Simulation summary

Task: estimate the DFT (LDA) result for a neutral Se vacancy (VSe) (next to 2 Al and 1 Ga) in a sheet of AlGaSe₃ (60-atom cell, chemical potentials of the pure elements) (remark: doubtful: it includes the strain energy of another functional's geometry).
Answer: defect formation energy 2.50 eV